{"formula": "cinnabar-type HgSe", "sg": "P3221", "case": "(11-20)-plane biaxial strain: -1.5%", "xc": "HSE06+D3(BJ)", "calculated band-gap energy [eV]": 1.19, "observed": "unstrained HgSe (F-43m): band gap 0.0 eV (zero-gap material)"}
{"formula": "Zn3Ag2", "sg": "R-3m", "xc": "DFT-HSE06", "calculated band-gap energy [eV]": 0.00}
{"formula": "YCd2PO6", "sg": "R-3", "xc": "MGGAC", "calculated band-gap energy [eV]": 2.95}
{"formula": "ZnMgTe2", "sg": "P-4m2", "xc": "DFT-HSE06", "calculated band-gap energy [eV]": 2.61}
{"formula": "MgSrO2", "sg": "P4/nmm", "case": "same cell size and shape as BaMgO2", "xc": "DFT-HSE06", "calculated band-gap energy [eV]": 4.12}
{"formula": "Zn3Cd2Se5", "sg": "I-4m2", "xc": "r2SCAN0", "calculated band-gap energy [eV]": 2.85}
{"formula": "NaIrSe2", "sg": "P-3m1", "xc": "DFT-HSE06", "calculated band-gap energy [eV]": 1.80}
{"formula": "SnCd5S4Te2", "sg": "P3m1", "xc": "HISS", "calculated band-gap energy [eV]": 1.18}
{"formula": "NaF", "sg": "I4/mmm", "xc": "rVV10", "calculated band-gap energy [eV]": 5.01, "observed": "NaF (Fm-3m): band gap 11.5 eV (approximate value)"}
{"formula": "Sn3CuBa", "sg": "I4mm", "case": "(100)-plane biaxial strain: +0.5%", "xc": "optB88-vdW", "calculated band-gap energy [eV]": 0.00}
{"formula": "PdPtAl2", "sg": "P4/mmm", "xc": "DFT-HSE06", "calculated band-gap energy [eV]": 0.00}
{"formula": "Zn2SSe", "sg": "Pmm2", "xc": "HSEsol", "calculated band-gap energy [eV]": 2.62}
{"formula": "CaBa3SbTe2Cl", "sg": "Immm", "xc": "DFT (LDA)", "calculated band-gap energy [eV]": 0.56}
{"formula": "RhAsSe", "sg": "P213", "xc": "DFT-r2SCAN", "calculated band-gap energy [eV]": 1.08}
{"formula": "RhBiF6", "sg": "R-3", "xc": "N12", "calculated band-gap energy [eV]": 1.59}
{"formula": "SrBa3SSe3", "sg": "Pmmm", "xc": "DFT-PBEsol", "calculated band-gap energy [eV]": 1.87}